Computed values

Crystal; Symmetry; Case; Theory; Number of broken bonds per unit area [per nm²]; Constrained (uniaxial-strain) modulus M normal to the plane [GPa]
PtCu3; #221; brittle cleavage parallel to the (100) crystallographic plane, L1₂, split between a mixed Cu+Pt plane and a pure Cu plane 1.84 Å apart; r2SCAN; 59.0; 235